Calculated properties

Compound; Space group; System; Theory; Remark; E_vac − E_VBM [eV]
WSSe; R3m, No. 160; freestanding sheet, 3-layer slab; PBEsol+D3(BJ)-ATM; doubtful; 3.82
cadmium chloride (CdCl₂); R3̄m, No. 166; freestanding sheet, 1-layer-thick film; HSE06@PBE; -; 8.92